Calculated properties

crystal; symmetry; system; expt.; theory; result
Ge₂SSe₃; -; 2D sheet; -; PBE; electronic DOS in a window of about ±0.2 eV centered on the Fermi energy 0.226 states/eV per atom
Ag₂AuIn; P3m1; -; -; PBE; "electronic DOS in a window of about ±0.2 eV centered on the Fermi energy 0.236 states/eV per atom; average vF 11.06 10⁵ m/s; directionally averaged bare plasma frequency 6.908 eV; ab-plane unscreened plasma frequency 6.761 eV; ħω_p,c 7.194 eV; directionally averaged resistivity–mean free path product 12.31 10⁻¹⁶ Ω m²"
CoNi; R-3m; -; CoNi (Fm-3m): ordered moment = 1.8 μB (for Co, neutron diffraction); BLYP; "electronic DOS in a window of about ±0.2 eV centered on the Fermi energy 1.051 states/eV per atom; average vF 3.526 10⁵ m/s; DOS spin polarization near EF -71.40 %; largest on-site spin moment 1.578 μB"
AlP₃Sc₂; P-6m2; under an applied pressure of 10 GPa; -; r2SCAN; electronic DOS in a window of about ±0.2 eV centered on the Fermi energy 0.160 states/eV per atom
Ni₃Te₂; P2₁/m; (001) plane strained biaxially by +1%; -; PBEsol; "electronic DOS in a window of about ±0.2 eV centered on the Fermi energy 0.826 states/eV per atom; strain energy 1.553 meV atom⁻¹; avg. in-plane stress (+ = tension) 1.597 GPa"
AgAuSn₃; C2; shear strain of +2.4% between the [001] and [010] directions; -; PBEsol; "electronic DOS in a window of about ±0.2 eV centered on the Fermi energy 0.374 states/eV per atom; strain energy 0.683 meV atom⁻¹; shear stress 0.401 GPa"
PtTe₄V; P2/m; -; -; PBE+D3(BJ); "electronic DOS in a window of about ±0.2 eV centered on the Fermi energy 0.586 states/eV per atom; DOS spin polarization near EF 45.44 %; largest on-site spin moment 1.612 μB"
NbWCN; Pmma; -4.5% biaxial strain in the (001) plane; -; PBEsol; "electronic DOS in a window of about ±0.2 eV centered on the Fermi energy 0.229 states/eV per atom; strain energy 104.4 meV atom⁻¹; avg. in-plane stress (+ = tension) -37.94 GPa"
N₂NbV; Pmm2; (001) plane strained biaxially by +0.8%; -; AM05; electronic DOS in a window of about ±0.2 eV centered on the Fermi energy 0.133 states/eV per atom
Pt₄Si₃Ti; Pm; -; -; PBE; electronic DOS in a window of about ±0.2 eV centered on the Fermi energy 0.350 states/eV per atom
GeTiW; P-62m; -; -; AM05; electronic DOS in a window of about ±0.2 eV centered on the Fermi energy 0.885 states/eV per atom
HfN₄Ti₂Zr; Pmmm; (100) plane strained biaxially by +1.2%; -; PBEsol; "electronic DOS in a window of about ±0.2 eV centered on the Fermi energy 0.408 states/eV per atom; strain energy 5.334 meV atom⁻¹; avg. in-plane stress (+ = tension) 6.745 GPa"